We ran RPBE//rev-vdW-DF2 on Si2H6 adsorbed on Si-terminated Mo3Si(110) precovered with 7.4 Br per nm² (1.35 nm² cell) (remark: the same calculation in rev-vdW-DF2 missed its lab check on clean surfaces; an adsorbate has partly split; it binds differently on the clean surface) and found that its E_ads − E_ads(clean surface), positive if weaker is 1.00 eV. We ran rev-vdW-DF2 on H2 adsorbed on (110)-oriented, Al/Ir-terminated IrAl after predeposition of 3.9 Al atoms per nm² (simulation cell of 1.02 nm² in the surface plane) (remark: this method missed its lab check on clean surfaces; it may split as it lands) and found that its E_ads − E_ads(clean surface), positive if weaker is -0.02 eV. We ran r²SCAN+rVV10//rev-vdW-DF2 on SiH3SiH2 adsorbed on Mo(321) with an I precoverage of 6.3 nm⁻² (simulation cell of 1.11 nm² in the surface plane) (remark: the same calculation in rev-vdW-DF2 missed its lab check on clean surfaces; the layer rearranges into a higher form than its reference, and a lower one may exist; an adsorbate has partly split; an adsorbed state may be short-lived) and found that its E_ads − E_ads(clean surface), positive if weaker is 1.81 eV. We ran RPBE//rev-vdW-DF2 on Ru(chd) adsorbed on Ru(10-15) precovered with 13.3 O per nm² (1.35 nm² cell, chd: 1,3-cyclohexadiene) (remark: the same calculation in rev-vdW-DF2 missed its lab check on clean surfaces; the layer rearranges into a higher form than its reference, and a lower one may exist; the search may have missed a lower arrangement of the layer; it binds differently on the clean surface) and found that its E_ads − E_ads(clean surface), positive if weaker is 1.43 eV. We ran rev-vdW-DF2 on H2* on Ir(211) at an EtCp precoverage of 2.2 nm⁻² (simulation cell of 1.82 nm² in the surface plane) (remark: this method missed its lab check on clean surfaces; an adsorbed state may be short-lived; it may split as it lands; the clean surface's cell may differ in width) and found that its E_ads − E_ads(clean surface), positive if weaker is -0.01 eV. When atomic O adsorbed on Rh(111) precovered with 2.5 Me-amd per nm² (1.57 nm² cell, Me-amd: N,N'-dimethylacetamidinate) is calculated with rev-vdW-DF2 (remark: this method missed its lab check on clean surfaces; the clean surface's cell may differ in width), the E_ads − E_ads(clean surface), positive if weaker is -0.05 eV.